Formula; Case; Method; Remark; E_ads per charge pair put on the faces of the bare film by taking up HCl (negative if favourable) [eV]
free-standing (001) slab of polar orthorhombic (Pca21) Hf0.5Zr0.5O2 with 6 cation layers; P along c, Hf and Zr ordered on alternate planes, adsorption of 1 × (Cl⁻ on the positive side, H⁺ on the negative side) per 26 Å²; r2SCAN+rVV10; "not checked against measurements; rough, as the bare film leaves this phase"; -1.394